Calculated properties

Compound & Space group & Case & Functional & Remark & Result \\
\hline
hexagonal Re (rhenium) & P6$_3$/mmc & freestanding (10$\bar{1}$1) thin film (t = 1.9 nm), 18 atomic planes, top and bottom Re-terminated and truncated 0.35 Å above the next plane, [11$\bar{2}$$\bar{3}$] transport at 300 K & PBEsol on rescaled r2SCAN geometries & not checked against measurements & width-normalized ballistic conductance at ΔE$_F$ = -0.2 eV 18.8 G₀/nm; width-normalized ballistic conductance at ΔE$_F$ = -0.1 eV 18.9 G₀/nm; width-normalized ballistic conductance at ΔE$_F$ = +0.1 eV 16.5 G₀/nm; width-normalized ballistic conductance at ΔE$_F$ = +0.2 eV 17.3 G₀/nm \\
a-GaZnO (Ga:Zn = 1:2) & - & Zn atom (neighbours O at 1.92, 2.06 and 2.28 Å; H at 1.55 Å; nearest metal Zn at 3.26 Å; 1.55 Å from the defect) at interstitial H (charge -1; as H on metal; nearest metals Zn at 1.6 Å, Ga at 2.9 Å, Zn at 3.0 Å, Zn at 3.2 Å and Ga at 3.4 Å) & LAK ΔSCF on r2SCAN geometries & not checked against measurements; a learned potential made the glass; usually not the lowest form at this charge; without the cell's charged background, about 0.2 eV higher per unit of positive charge & Zn 2p binding energy relative to the average for zinc in the defect-free film -0.32 eV \\